Task: estimate the rigid-ion Morse (force field) result for zirconium titanium oxide (ZrTiO4) [P2/c, no. 13].
Answer: lowest zone-centre optic mode frequency (negative when imaginary) 157.2 cm⁻¹

Q: What does PBE+D2 give for lithium bromide (LiBr) [P63/mmc, no. 194]?
A: The lowest zone-centre optic mode frequency (negative when imaginary) is 109.1 cm⁻¹ and the one-third of the trace of the high-frequency dielectric tensor is 3.543.
As measured, LiBr (Fm-3m) has an electronic permittivity of 3.16.

Q: What does PBE give for rubidium nickel chloride (RbNiCl3) [P63/mmc, no. 194] (under biaxial strain of -2.25% in the (0001) plane)?
A: The lowest zone-centre optic mode frequency (negative when imaginary) is 35.58 cm⁻¹.

Task: estimate the PET-OMat-S (machine-learned potential) result for Hf3IrSi4 [Pm].
Answer: lowest zone-centre optic mode frequency (negative when imaginary) 75.92 cm⁻¹